When a sheet of TiP2S6 in R3, No. 146 (layer count 1) is calculated with rVV10, the ΔHf is -0.61 eV atom⁻¹.